Computed values

Within ωB97X-D3(BJ), the transition state of the gas-phase reaction Hf(MeCp)2(CH3)2 + SiF(OH)(OSiH3)2 → Hf(OSiF(OSiH3)2)(MeCp)(CH3)2 + MeCpH (singlet path; second reactant: a molecular model of a silanol beside a fluoride; surface modeled: silica; MeCpH: 1-methylcyclopentadiene) is found to have an abs(ν_imag) of 1226 cm^-1 and a Hirshfeld group charge Q of the atoms originating from the first reactant of 0.10 e.